DFT results

monoclinic HfO2, carbon-yttrium pair (CO–YHf), charge +2, spin 1/2, on the O site with 3 Hf at a mean 2.08 Å, about C1 symmetry, nucleus: O with 4 Hf at 2.12 to 2.28 Å, 2.56 Å from the atom with the most spin / HSE06 / p-orbital spin population in the atom's PAW sphere: 0.010 electrons
corundum (Al2O3), chromium replacing aluminum (CrAl), charge +1, spin 1, about C1 symmetry, nucleus: O with 1 Cr at 1.87 Å and 3 Al at 1.88 to 2.01 Å, 1.87 Å from the atom with the most spin / HSE06 / p-orbital spin population in the atom's PAW sphere: 0.004 electrons